Computed values

Calculations on an isolated system of one neutral lithium atom and one neutral thallium atom (lowest-energy state found, zero impact parameter, as a function of c.m. collision energy) with scalar-relativistic Hartree-Fock (remark: not checked against measurements) yield a distance of closest approach (at 300 eV) of 0.561 Å, a distance of closest approach (at 1000 eV) of 0.3644 Å and a distance of closest approach (at 3000 eV) of 0.2269 Å.

With scalar-relativistic LDA, we obtain for an isolated system of one neutral hafnium atom and one neutral osmium atom (lowest-energy state found, zero impact parameter, as a function of c.m. collision energy) (remark: not checked against measurements; lacks spin-orbit coupling, which matters here) a distance of closest approach (at 1 eV) of 1.624 Å, a distance of closest approach (at 3 eV) of 1.592 Å, a distance of closest approach (at 10 eV) of 1.512 Å, a distance of closest approach (at 30 eV) of 1.379 Å and a distance of closest approach (at 100 eV) of 1.178 Å.

With scalar-relativistic MP2, we obtain for an isolated system of one neutral vanadium atom and one neutral cobalt atom (lowest-energy state found, zero impact parameter, as a function of c.m. collision energy) (remark: not checked against measurements; less sure, as one determinant describes the pair poorly) a distance of closest approach (at 3000 eV) of 0.3497 Å.

Calculations on an isolated system of one neutral hydrogen atom and one neutral molybdenum atom (lowest-energy state found, zero impact parameter, as a function of c.m. collision energy) with scalar-relativistic MP2 (remark: not checked against measurements) yield a distance of closest approach (at 1000 eV) of 0.1849 Å and a distance of closest approach (at 3000 eV) of 0.0986 Å.